A hydroxyl's O at interstitial H (charge +1) in a-InGaZnO4 cooled at a rate of 270 × 10¹² K/s was studied in LAK with a full core hole on r2SCAN geometries (remark: such values missed their lab check; a learned potential made the glass; some sites include a lasting rearrangement of the glass), where its mean O K-edge absorption onset over the 3 sites bonded to 1 In, 1 Ga and 1 Zn (cross-section threshold 0.25 Mb, 1 eV broadening, calibrated to the measured ZnO peak) equals 533.81 eV, its O K-edge NEXAFS centroid position (528 to 548 eV, broadened by 1 eV, energy axis calibrated on the experimental ZnO peak, mean of 16 absorbing sites) equals 539.43 eV, its center of gravity of the O K-edge absorption spectrum between 528 and 548 eV (broadened by 1 eV, calibrated against the measured peak of ZnO, lowest of 16 sites) equals 539.05 eV, its max E_centroid across 16 sites for O K-edge XAS (528–548 eV, 1 eV broadening, calibrated on the measured ZnO peak) equals 540.02 eV, its 1σ spread of the O K-edge absorption centroid over 16 sites equals 0.28 eV and its center of gravity of the O K-edge absorption between 528 and 548 eV, averaged over the 3 sites with 2 In and 1 Zn nearest neighbors (1 eV broadening, calibrated against the experimental ZnO peak) equals 539.29 eV.